Calculated properties

Zn9Ga4Te11 (100) surface in Pm, monoclinic by r²SCAN → E_surf 0.34 J/m²
Sr6BiS2ClF10 (001) surface in I4mm, tetragonal by r2SCAN+rVV10 → E_surf 0.22 J/m²
Pb2FeOsO6 (01-12) surface in R3, rhombohedral by r²SCAN → E_surf 0.88 J/m²
KBeP3O9 (001) surface in P212121, orthorhombic by r2SCAN+rVV10 → E_surf 0.54 J/m²
LiAuGa2 (110) surface in Fm-3m, cubic by r²SCAN → E_surf 0.49 J/m²
ZrNb7 in P4/mmm, (110) surface by r²SCAN → E_surf 2.07 J/m²
In16O17 (31-2) surface in Cm, monoclinic by r²SCAN → E_surf 0.70 J/m²
W3B2C2 (10-11) surface in P63/mmc, hexagonal by r²SCAN → E_surf 3.74 J/m²
GaO in Pnnm, (210) surface by r²SCAN → E_surf 1.10 J/m²
Tb2Fe3Al (0001) surface in P63/mmc, hexagonal by r²SCAN → E_surf 1.61 J/m²
tolovkite (IrSbS), (211)-oriented surface by r2SCAN+rVV10 (remark: may be polar) → E_surf 1.83 J/m²
GdAlO3 perovskite (100) surface by r²SCAN → E_surf 1.66 J/m²